Computed values

clean W(110) vs. amorphous SiO2 with 4.1 OH/nm², initial uptake of tetrakis(dimethylamido)zirconium after the inhibitor acetic acid (100 Pa; a full layer wherever it stays), p_precursor = 10 Pa | transition-state theory on rev-vdW-DF2//r²SCAN+rVV10 (no better than guessing on published processes) (remark: this method missed its lab check on sticking probabilities; first steps on ideal surfaces, not a film's selectivity; one patch of a glass that a learned potential made; the limits are for a further step that takes 1 s or no time; the slab has a lower form; this approach missed its lab check on selectivity; uptake on SiO2 is rough; uptake on W(110) is rough) | lower limit of log10 of the uptake-rate ratio W(110)/SiO2 at 150 °C -33.9 | upper bound on log10 of the uptake-rate ratio, W(110) to SiO2, at 150 °C -25.3